According to r²SCAN+rVV10, a free-standing θ-Al₂O₃(100) slab (C2/m) with 6 cation layers (2×1 slab with NH₃ adsorbed on both sides, 2 per 33 Å² on each, indexed to a 11.8 × 2.9 × 5.6 Å cell) (remark: not checked against measurements) has a cation layer 1–2 spacing (surface layer = 1, avg. of both sides) of 2.845 Å, a cation layer 2–3 spacing (surface layer = 1, avg. of both sides) of 2.855 Å and a cation layer 3–4 spacing (surface layer = 1, avg. of both sides) of 2.842 Å.
According to HISS + one-dimensional multiphonon theory with HSE06 coupling, the Y-vacancy pair (Y_{Al}–V_{Al}) in wurtzite AlN (total magnetic moment 2 μB for q = -1 and 1 μB for q = -2, metastable configuration at q = -2) (remark: from an extrapolated curve; other routes probably dominate; such values missed their lab check badly, and real capture can be far faster) has a direct non-radiative multiphonon capture cross-section for holes at 300 K, defect initially in charge state -2 of 9.9e-22 cm².
According to r²SCAN on r²SCAN+rVV10 geometries, a Cl atom (in ClP; bonded to P) of reacted PCl3 (split into ClP (on O and Ru) and 2 × Cl (on Ru)) on Ru(0001), with a quarter layer of O in hcp hollows (2×2) (coverage 0.99 per nm²) (remark: other products may be lower) has a ground-state q_Bader(Cl) of -0.56 e, a Bader charge of Cl with the core hole (hole charge included) of 0.03 e and an increase in the adsorbate's Bader electron population with the core hole (an overestimate of the charge transfer) of 0.80.
According to PBE0-D3(BJ)//ωB97X-D3(BJ), gaseous Ni(CH3)Cl (remark: the singlet is spin-contaminated, so the true gap may be twice this) has an energy of the singlet state with respect to the triplet state of 41.9 kJ mol⁻¹.
According to r²SCAN with HSE06 band edges, a N substitutional on O (N_{O}) in tetragonal ZrO₂ (under the most favourable growth conditions for the dopant, Δμ_N = -1.03 eV and Δμ_O = -4.07 eV relative to the elemental phases) (remark: not checked against measurements) has a formation energy in the +4 charge state with the Fermi level at the valence band maximum of -6.16 eV, a formation energy in the +2 charge state with the Fermi level at the valence band maximum of -2.54 eV, a formation energy in the +1 charge state with the Fermi level at the valence band maximum of -0.28 eV, a formation energy in the 0 charge state with the Fermi level at the valence band maximum of 2.73 eV, a formation energy in the -1 charge state with the Fermi level at the valence band maximum of 4.36 eV and a defect formation energy at mid-gap of 1.51 eV.
At the LAK on r²SCAN geometries level, a Zn atom (bonded to 4 O; to 5 O without the defect; 2.44 Å from the defect) at an O vacancy holding two H (charge +2; as one H on metal and a hydroxyl; the missing O was bonded to 1 In and 2 Zn; nearest metals Zn at 1.9 Å, In at 2.2 Å, Zn at 2.4 Å, In at 3.1 Å and Zn at 3.6 Å) in In-Ga-Zn oxide (amorphous, 2:1:3 metal atomic ratio) (remark: such values missed their lab check; a learned potential made the glass) shows a zinc-67 quadrupolar coupling C_Q of 52.8 MHz.
According to DFT (PBEsol), Si-doped tetragonal ZrO₂ (P42/nmc) with 18.8% of the cation sites substituted (fully relaxed Zr₂₆Si₆O₆₄ supercell, one special quasi-random structure) (remark: the same calculation in r2SCAN+rVV10 missed its lab check; the tetragonal cell is distorted, and is tetragonal only on average) has a mean static dielectric constant at fixed strain of 28.1, a lowest principal static κ at fixed strain of 20.5, an intermediate principal static κ at fixed strain of 25.1 and a largest principal static dielectric constant at fixed strain of 38.6.
At the r2SCAN meta-GGA level, Pd_Pt at the (111) CTB in Pt (Fm3̄m) (remark: not checked against measurements) shows an E_seg at the site nearest the fault plane, negative for binding of 0.002 eV and a minimum segregation energy among sites near the fault, negative if attractive of -0.012 eV.
At the HSE06 hybrid DFT level, a Hf atom (bonded to 5 O at 1.91 to 2.17 Å; 2.3 Å into the amorphous HfO2 from the SiO2/HfO2 interface nearest the channel's upper face) in a stack of HfO₂-on-SiO₂ dielectric stack on the (110) surface of silicon (remark: one small model of the interface) shows an IAO atomic charge of hafnium in the electronic ground state of 1.61 e.
At the DFT (PBEsol) level, anatase TiO2 with 1 Sc for Ti and 1 interstitial H in 8 formula units (lowest arrangement found, stress-free, space group Cm, the ideal anatase cell's axes a ≤ b, single domain at 0 K and fixed strain) (remark: the same calculation in r2SCAN+rVV10 missed its lab check) shows a large-signal permittivity along a over ±1 MV/cm of 58.6, a ΔPa at E = 1 MV/cm (stiffer polarity) of 5.02 μC/cm2, an a-axis stored energy density U at 1 MV/cm for the stiffer polarity of 2.46 J/cm³, an induced polarization along the a axis at 1 MV/cm for the softer field polarity of 5.18 μC/cm2 and a stored energy density ∫E dP from 0 to 1 MV/cm along a, in the softer sense of 2.57 J/cm³.
According to DD-PBE0 on HSE06 geometries, a Ni substitutional on Si (Ni_{Si}) in 4H-SiC (4H polytype, charge 0, spin 1, on the hexagonal site of Si, about Cs symmetry, nucleus: C with 3 Si at 1.86 Å and 1 Ni at 1.95 Å, 1.95 Å from the atom with the most spin) has a carbon-13 contact hyperfine coupling of 25.8 MHz, a dipolar part of the ¹³C hyperfine interaction, (A∥ − A_iso)/2 of 11.0 MHz and an integrated spin magnetization in the atom's Voronoi volume of 0.244 electrons.
According to scalar-relativistic r²SCAN, an isolated pair of neutral As and Pb atoms (lowest electronic state found, relative to the separate atoms) (remark: not checked against measurements; lacks spin-orbit coupling, which matters here) has an E_int at R = 1.1 Å of 144.2 eV, an E_int at R = 1.2 Å of 91.74 eV, an E_int at R = 1.3 Å of 58.85 eV, an E_int at R = 1.4 Å of 37.71 eV, an E_int at R = 1.5 Å of 23.83 eV and an E_int at R = 1.6 Å of 14.60 eV.
According to r²SCAN+rVV10, zinc blende GaN with B on 16.7% of the cation sites (stress-free, one quasi-random Ga40B8N48 cell) (remark: not checked against measurements) has a unit-cell parameter a of 4.344 Å.
According to r2SCAN meta-GGA, a Zn atom (neighbours O at 1.99, 2.03, 2.05, 2.09 and 2.44 Å; nearest metal Zn at 2.97 Å) in In-Ga-Zn oxide (amorphous, 2:2:1 metal atomic ratio) (melt-quench model no. 6, without defects) (remark: not checked against measurements; a learned potential made the glass) has an initial-state Zn 1s core-level shift (CLS) from the mean Zn binding energy in the defect-free film of 0.11 eV.
According to r²SCAN+rVV10, wurtzite-structure Al₀.₇₅Sc₀.₂₅N with 16.7% of its cation sites occupied by Ga ((0001)-oriented film at -3% epitaxial strain, biaxial, one Al₂₈Sc₁₂Ga₈N₄₈ special quasirandom structure, uniform switching through the hexagonal layered (h-BN-type) phase) has a switched charge density along c divided by two (Ps) of 135.6 μC/cm2, a mean anion shift relative to the cation sublattice of 1.288 Å and a mean effective charge of an anion over its switching displacement of -2.90 e.
According to r2SCAN meta-GGA, an O atom (bonded to 2 In and 1 Zn; 3.16 Å from the defect) at an O vacancy (charge 0; the missing O was bonded to 4 In; nearest metals In at 1.7 Å, In at 1.9 Å, In at 2.4 Å, In at 2.7 Å and In at 3.6 Å) in In-Ga-Zn oxide (amorphous, 2:1:1 metal atomic ratio) (remark: not checked against measurements; a learned potential made the glass; with the core hole its sign may differ) has an initial-state O 1s core-level shift (CLS) from the mean O binding energy in the defect-free film of -0.45 eV and an initial-state ΔBE(O 1s) vs. the same atom without the defect of -0.17 eV.